Computed values

Formula; Case; Theory; Remark; Onset temperature of the ALD window in a scan from 50 to 400 °C [°C]
thermal ALD of Ir on Ir(111) from Ir(hfac)(CO)2, then O3; doses: 10 Pa for 2 s then 100 Pa for 10 s, with 5 s purges, hfac: hexafluoroacetylacetonate; a mean-field microkinetic model on rev-vdW-DF2 (worse than guessing on published processes); "this model missed its lab check; the model has no sink for the precursor's carbon, so any that stays limits growth; saturation is unsure, as dense layers rebuild the surface; the precursor may go on decomposing, so the real window may end far lower; the film may be impure; near this end, a gap in growth may be false, as a full layer can jam in the model"; 300